{"compound": "monoclinic YScIn2N4", "space_group": "P2/m, #10", "system": "+2.4% biaxial strain in the (001) plane", "method": "HSE06", "calculated energy gap [eV]": 2.47}